r2SCAN meta-GGA run on Ge2LaZn3 (C2/m) finished: volume = 19.2 Å³/atom
r2SCAN meta-GGA run on MgRh6SiP3 (P-6m2) finished: volume = 13.8 Å³/atom
r2SCAN+rVV10 run on C8H12N2O5 (P-1) finished: volume = 8.6 Å³/atom
r2SCAN meta-GGA run on CsLiS3Zr (Cmcm) finished: volume = 24.6 Å³/atom
r2SCAN+U run on Na2USnCl8 (P2/m) finished: volume = 29.4 Å³/atom
r2SCAN meta-GGA run on Ag2La6O (P21/c) finished: volume = 29.8 Å³/atom
r2SCAN meta-GGA run on LaNi3Zn2 (P6/mmm) finished: volume = 15.2 Å³/atom
r2SCAN meta-GGA run on MgMnCo2C (P4/mmm) finished: volume = 11.7 Å³/atom
r2SCAN+U+rVV10 run on Br6In2MgMn (P-1) finished: volume = 28.7 Å³/atom
r2SCAN meta-GGA run on BaBiCaLaO6 (P42/nnm) finished: volume = 15.4 Å³/atom
r2SCAN meta-GGA run on Mg5Au (Cmcm) finished: volume = 21.2 Å³/atom
r2SCAN+rVV10 run on Ag3Br6Cl2Re (C2/m) finished: volume = 26.4 Å³/atom
r2SCAN meta-GGA run on BiO6Pt2 (P-31m) finished: volume = 12.7 Å³/atom
r2SCAN meta-GGA run on LaAu2GaAl4 (P4/nmm) finished: volume = 19.6 Å³/atom
r2SCAN+U+rVV10 run on Cl6CsFePu (C2) finished: volume = 33.8 Å³/atom
r2SCAN meta-GGA run on Ag3AuLa3 (Imm2) finished: volume = 27.0 Å³/atom